Task: estimate the B2GP-PLYP-D3(BJ)//ωB97X-D3(BJ) result for the electron-induced loss of a singly charged chlorine cation from gas-phase HfCl<sub>2</sub>(OH) leaving neutral HfCl(OH) and 2 free electrons (remark: not checked against measurements; the spin-orbit correction may lower a closed shell slightly too much).
Answer: thermochemical threshold E<sub>th</sub>(0 K) 18.02 eV

Task: estimate the PBEsol on HSE06 geometries result for C on O's site in wurtzite ZnO (space group P63mc) (charge +1, spin 3/2, about C3v symmetry, nucleus: Zn with 4 O at 1.96 to 1.98 Å, 3.8 Å from the atom with the most spin, mean of 3 alike) (remark: this charge is never the stable one).
Answer: ⁶⁷Zn quadrupolar coupling constant C<sub>Q</sub> -2.46 MHz and Voronoi atomic spin population ρ 0.000 electrons

Task: estimate the HSE06-D3(BJ)//r²SCAN+rVV10 result for the reaction Cl* + B2H6 → H* + B2H5Cl on Si(100)-2×1:Cl, with a single Cl on every dimer atom (cell footprint 1.18 nm²) (remark: r2SCAN+rVV10 missed its lab check on barriers).
Answer: ΔE‡ (from the adsorbed state) 1.86 eV and TS energy relative to separated reactants 1.66 eV

Task: estimate the HSE06-D3(BJ)//r²SCAN+rVV10 result for an inhibitor layer of trimethoxy(phenyl)silane (bound by SiPh(OMe)3 + H* → SiC8H11O2* + CH4O) on amorphous SiO<sub>2</sub> with 4.1 OH/nm² (cell footprint 1.45 nm²) (remark: r2SCAN+rVV10 missed its lab check on layers' densities and losses; one patch of a glass that a learned potential made; the slab has a lower form; this layer may not form).
Answer: coverage at saturation, defined by site exhaustion or by further molecules gaining over 0.5 eV less than the first 2.1 molecules per nm²